[SevenNet-0 (machine-learned potential)] SnSiO4 in Pc, neutral O vacancy (site 2 of 4), 24-atom cell, from the pure elements: formation energy E_f = 3.83 eV
[PBE] N3Sc2Y in P2/m, #10, neutral F interstitial, 24-atom cell, from the pure elements: formation energy E_f = -1.14 eV
[PBE] GaIr4Mg2Sb in R-3m, #166, neutral Mg antisite on the Sb site, 32-atom cell, from the pure elements: formation energy E_f = -1.98 eV
[rev-vdW-DF2] Ge5Si in R3, neutral Si-on-Ge antisite (site 5 of 6), 24-atom cell, Ge-rich (remark: doubtful: it includes the strain energy of another functional's geometry): formation energy E_f = -0.15 eV
[r²SCAN] Ru2Si2Y in I4/mmm, #139, neutral Si vacancy defect, 25-atom cell, from the pure elements: formation energy E_f = 4.87 eV
[PBEsol+D3] Ga5P4As in Cm, neutral As-on-P antisite (site 3 of 4), 30-atom cell, from the pure elements (remark: doubtful: it includes the strain energy of another functional's geometry): formation energy E_f = 0.20 eV
[PBE] GaAlO3 in Cm, neutral Ga vacancy (6-fold site), 30-atom cell, from the pure elements: formation energy E_f = 9.12 eV
[PBE+D3(BJ)] LiTi3S6 in P-3m1, neutral Li-on-Ti antisite (site 2 of 2), 30-atom cell, from the pure elements: formation energy E_f = 2.65 eV